Calculated properties

When the etch step (*O)2SiF2 + HF(g) + HF(g) → (*O)SiF3 + *OH + HF(g) (HF breaking the Si-O back bond, with a second HF as the proton's relay; once the site has reacted with 1 HF) on (101) surface of α-cristobalite SiO2 with 4.9 fluorine atoms per square nanometer (1.63 nm² surface cell) is calculated with r2SCAN+rVV10 (remark: not checked against measurements), the E_coads (both molecules before reaction, negative when bound) is -0.71 eV, the E(separated products) − E(separated reactants) is -0.28 eV, the reaction energy ΔE at the most favourable site found (isolated reactants to isolated products) is -0.52 eV and the relative energy of the adsorbed product state (separated reactants = 0) is -0.57 eV.